Calculated properties

According to r²SCAN, an unsupported (111) film with a thickness of 3.1 nm, made of TiSi2 (Fddd, No. 70) (a < b < c, 50 atomic layers, both surfaces Si-terminated and cut 0.28 Å above the next Si layer, T = 300 K, transport along [1-10], projected onto atomic spheres) (remark: partly reconstructed from the ideal cut) has a fraction of the ballistic conductance carried by layer 13 from the top (Si) of 0.5 %, a fraction of the ballistic conductance carried by layer 14 from the top (Si) of 0.5 %, a fraction of the ballistic conductance carried by layer 15 from the top (Si) of 0.5 %, a fraction of the ballistic conductance carried by layer 16 from the top (Ti) of 4.4 %, a fraction of the ballistic conductance carried by layer 17 from the top (Ti) of 4.4 % and a fraction of the ballistic conductance carried by layer 18 from the top (Si) of 0.5 %.